Computed values

formula; case; functional; remark; result
unsupported 8-cation-layer HfO₂ (011) slab cleaved from the monoclinic P21/c phase; NH₃ uptake: 3 per 37 Å² per face; r2SCAN+rVV10; "not checked against measurements; sensitive to the arrangement of H"; "average bond length in cation layer 1 from the surface with the higher vacuum level 2.144 angstrom; average bond length in cation layer 2 from the surface with the higher vacuum level 2.133 angstrom; average bond length in cation layer 3 from the surface with the higher vacuum level 2.124 angstrom; average bond length in cation layer 4 from the surface with the higher vacuum level 2.124 angstrom; average bond length in cation layer 5 from the surface with the higher vacuum level 2.124 angstrom; average bond length in cation layer 6 from the surface with the higher vacuum level 2.122 angstrom"
isolated slab with 2 metal-atom layers built from bulk ferroelectric Pca21 Hf₀.₅Zr₀.₅O₂ in the (100) orientation; clean slab, c as the polar axis, Hf layers alternating with Zr layers, sides named by the initial, as-cut polarization; r2SCAN+rVV10; "not checked against measurements; the film left that phase as it relaxed, and what it became depends on the search"; "average nearest-neighbour bond length in cation plane 1 starting from the polarisation's positive face 2.026 angstrom; average nearest-neighbour bond length in cation plane 2 starting from the polarisation's positive face 2.026 angstrom"
isolated slab with 8 metal-atom layers built from bulk ferroelectric Pca21 ZrO₂ in the (101) orientation; polar c axis, NH₂⁻ groups added to the positive face and H⁺ ions to the negative face, 1 of each per 37 Å² surface cell; r2SCAN+rVV10; not checked against measurements; "average nearest-neighbour bond length in cation plane 1 starting from the polarisation's positive face 2.093 angstrom; average nearest-neighbour bond length in cation plane 2 starting from the polarisation's positive face 2.170 angstrom; average nearest-neighbour bond length in cation plane 3 starting from the polarisation's positive face 2.157 angstrom; average nearest-neighbour bond length in cation plane 4 starting from the polarisation's positive face 2.150 angstrom; average nearest-neighbour bond length in cation plane 5 starting from the polarisation's positive face 2.149 angstrom; average nearest-neighbour bond length in cation plane 6 starting from the polarisation's positive face 2.148 angstrom"
free-standing α-Al₂O₃ in the corundum structure (R3̄c, (101̄0) slab, thickness = 13 cation layers); indices defined for lattice constants 4.8, 4.8, 13.0 Å, nothing adsorbed; r2SCAN+rVV10; not checked against measurements; "mean cation–anion bond length in cation layer 1 (numbered from the surface, average of the two faces) 1.806 angstrom; mean cation–anion bond length in cation layer 2 (numbered from the surface, average of the two faces) 1.876 angstrom; mean cation–anion bond length in cation layer 3 (numbered from the surface, average of the two faces) 1.890 angstrom; mean cation–anion bond length in cation layer 4 (numbered from the surface, average of the two faces) 1.897 angstrom; mean cation–anion bond length in cation layer 5 (numbered from the surface, average of the two faces) 1.901 angstrom; mean cation–anion bond length in cation layer 6 (numbered from the surface, average of the two faces) 1.900 angstrom"
self-standing TiO₂(210) film of 5 cationic layers derived from the bulk brookite structure; indices defined for lattice constants 9.2, 5.4, 5.1 Å, nothing adsorbed; r2SCAN+rVV10; not checked against measurements; "mean cation–anion bond length in cation layer 1 (numbered from the surface, average of the two faces) 1.913 angstrom; mean cation–anion bond length in cation layer 2 (numbered from the surface, average of the two faces) 1.941 angstrom; mean cation–anion bond length in cation layer 3 (numbered from the surface, average of the two faces) 1.943 angstrom"
a free-standing (100) film of 8 cation layers cut from α-PbO2-type (Pbcn) SnO2; indexed on a 4.7 × 5.7 × 5.2 Å cell, bare; r2SCAN+rVV10; not checked against measurements; "mean cation–anion bond length in cation layer 1 (numbered from the surface, average of the two faces) 2.022 angstrom; mean cation–anion bond length in cation layer 2 (numbered from the surface, average of the two faces) 2.059 angstrom; mean cation–anion bond length in cation layer 3 (numbered from the surface, average of the two faces) 2.062 angstrom; mean cation–anion bond length in cation layer 4 (numbered from the surface, average of the two faces) 2.062 angstrom"